Calculated properties

cubic AuLuGe [F4̄3m]
functional: r2SCAN meta-GGA
net magnetization: 0.0 μB/atom

monoclinic CaIBr [P2₁/c]
functional: DFT (PBE)
net magnetization: 0.0 μB/atom

AlBAs2 [I-42d]
functional: HSE06 hybrid DFT
net magnetization: 0.0 μB/atom

Mg2Pt [P-3m1]
functional: DFT (PBE)
net magnetization: 0.0 μB/atom

trigonal Ga₂LaH [P3m1]
functional: DFT (PBE)
net magnetization: 0.0 μB/atom

cubic HgCsCl₃ [Pm3̄m]
functional: r2SCAN+rVV10
net magnetization: 0.0 μB/atom

monoclinic Cr₃AlO₆ [P2]
functional: r2SCAN+U
net magnetization: 0.0 μB/atom

hexagonal Co₃Ta₅B [P6₃/mcm]
functional: DFT (PBE)
net magnetization: 0.0 μB/atom

triclinic PbCsI₃ [P1̄]
functional: r2SCAN+rVV10
net magnetization: 0.0 μB/atom

cubic AuRb₆O₂I [Fm3̄m]
functional: r2SCAN meta-GGA
net magnetization: 0.0 μB/atom

Rb2Bi2ZrSe6 [P-31m]
functional: r2SCAN+rVV10
net magnetization: 0.0 μB/atom

monoclinic CuLa₂KS₆ [C2/c]
functional: r2SCAN+rVV10
net magnetization: 0.0 μB/atom

trigonal IrFe₂ [P3̄m1]
functional: r2SCAN meta-GGA
net magnetization: 2.3 μB/atom

tetragonal MoV₅Si₂ [P4̄m2]
functional: DFT (PBE)
net magnetization: 0.0 μB/atom

orthorhombic IrV [Pmma]
functional: DFT (PBE)
net magnetization: 0.2 μB/atom

monoclinic Hg₃O₂Cl₂ [P2₁/c]
functional: r2SCAN meta-GGA
net magnetization: 0.0 μB/atom

rhombohedral Ca₄SrO₅ [R3̄m]
functional: HSE06 hybrid DFT
net magnetization: 0.0 μB/atom

hexagonal HfMgO₂ [P6₃/mmc]
functional: r2SCAN meta-GGA
net magnetization: 0.0 μB/atom

monoclinic VCoLa₂O₆ [P2₁/c]
functional: r2SCAN+U
net magnetization: 0.0 μB/atom

orthorhombic UCaF₆ [Pmma]
functional: r2SCAN meta-GGA
remark: the magnetic order is undecided
net magnetization: 0.2 μB/atom

monoclinic Hf₇Ge₃O₂₀ [C2]
functional: r2SCAN meta-GGA
net magnetization: 0.0 μB/atom

Ag2BaSiS4 [I-42m]
functional: HSE06 hybrid DFT
net magnetization: 0.0 μB/atom

rhombohedral Al₄GaCo₄Mn [R3̄m]
functional: r2SCAN meta-GGA
net magnetization: 0.1 μB/atom

monoclinic Mg₃SbAs [C2/m]
functional: r2SCAN+rVV10
net magnetization: 0.0 μB/atom

orthorhombic BiPt₂K₂ [Immm]
functional: r2SCAN meta-GGA
net magnetization: 0.0 μB/atom

cubic Zn₂CuRh [Fm3̄m]
functional: r2SCAN meta-GGA
net magnetization: 0.0 μB/atom

trigonal UFeCsO₅ [P3̄m1]
functional: r2SCAN+U
net magnetization: 0.0 μB/atom

Bi2Cd3O6 [P-1]
functional: r2SCAN meta-GGA
net magnetization: 0.0 μB/atom

rhombohedral MnSiF₆ [R3̄]
functional: r2SCAN+rVV10
net magnetization: 0.0 μB/atom

orthorhombic CaKBr₃ [Cmcm]
functional: DFT (PBE)
net magnetization: 0.0 μB/atom

cubic BaP₂N₄ [F4̄3m]
functional: r2SCAN meta-GGA
net magnetization: 0.0 μB/atom

KMnCl3 [Imma]
functional: r2SCAN+U+rVV10
net magnetization: 0.0 μB/atom